[r2SCAN meta-GGA] Fe2TiSi [Fm-3m]: mean atomic volume = 11.2 Å³ per atom